We ran r2SCAN on a neutral Ga vacancy (site 1 of 5) in Ga5Al3P5As3 (space group P1) (32-atom cell) (remark: doubtful: the moment doesn't fit the electron count, so bands are partly filled on this k-mesh) and found that its net spin moment of the cell is 0.556 μB and its largest spin moment on one atom is 0.110 μB.
We ran TM on the (100) tetragonal O$_{4}$SiTi surface (space group #113) (d$_{slab}$ = 8.7 Å) and found that its ionization energy is 7.66 eV.
When the (100) tetragonal AlB$_{2}$N$_{2}$P surface (space group #119) (d$_{slab}$ = 8.9 Å) is calculated with HSE06, the electron affinity is 3.50 eV.
When trigonal Au$_{4}$In$_{3}$Sb$_{3}$ (space group #156) is calculated with PBEsol, the density of states within about 0.4 eV of the Fermi level is 0.356 states/eV per atom.
When the (101) tetragonal Al$_{2}$HfTa$_{2}$ surface (space group #127) (d$_{slab}$ = 10.8 Å) is calculated with rMS-RPBEl, the work function is 3.73 eV.
When the neutral point defect Se$_{\mathrm{Bi}}$ in triclinic BaBiSe$_{3}$ (space group #2) (30-atom cell, chemical potentials of the pure elements) is calculated with LDA (remark: doubtful: it includes the strain energy of another functional's geometry), the formation energy is 1.88 eV.
When Heusler-type Mn$_{3}$Si is calculated with HSE06 (remark: doubtful: the run may have ended in a false, metastable or unconverged electronic or spin state), the density of states within about 0.4 eV of the Fermi level is 0.325 states/eV per atom, the spin polarisation near the Fermi level is -88.83 % and the largest spin moment on one atom is 1.329 μB. Experiment gives Mn3Si (Fm-3m) an ordered moment of 2 μB (Heusler type, for Mn, Mn I site, approximate).
We ran r2SCAN on the neutral point defect v$_{\mathrm{Cs}}$ in monoclinic CsGaSe$_{2}$ (space group #15) (32-atom host supercell) and found that its calculated widest gap near the Fermi level is 3.027 eV and its calculated gap between filled and empty levels is 0.000 eV.
We ran HSE06 on the neutral point defect v$_{\mathrm{N}}$ (site 4 of 4) in monoclinic ordered Sc$_{0.125}$In$_{0.75}$Ga$_{0.125}$N (space group #12) (32-atom host supercell) and found that its calculated gap between filled and empty levels is 0.000 eV.
When the (10$\bar{1}$0) hexagonal Au$_{2}$In$_{3}$PtY$_{3}$ surface (space group #189) (d$_{slab}$ = 19.9 Å) is calculated with r2SCAN, the surface energy is 1.41 J/m².
We ran PET-OMat-S (machine-learned potential) on cubic AlCo$_{2}$Ru (space group #225) (remark: without LO-TO splitting) and found that its highest zone-center phonon is 306 cm⁻¹.
When a neutral B vacancy in MgB2F8 (space group C2/m) (33-atom cell) is calculated with r2SCAN+D4, the calculated widest gap near the Fermi level is 5.453 eV and the calculated gap between filled and empty levels is 2.042 eV.
When the (110) surface of Co5GaAl4 (space group P4/mmm) (8.0 Å film) is calculated with vdW-DF3-opt2, the work function is 5.10 eV.
When the point defect Hg$_{\mathrm{Zn}}$ (14-fold site) in monoclinic Cu$_{4}$SnZn$_{8}$ (space group #12) (1 out of 16) is calculated with optB86b-vdW, the density of states within about 0.4 eV of the Fermi level is 0.293 states/eV per atom.
When a sheet of SnZrBr6 (space group C2/m) (1 layer) is calculated with MGGAC, the calculated band gap is 2.20 eV.
We ran BEEF-vdW on a (001) film of Au3In (about 10 Å thick, with Al for the outermost In) (remark: doubtful) and found that its density of states within about 0.2 eV of the Fermi level is 0.356 states/eV per atom.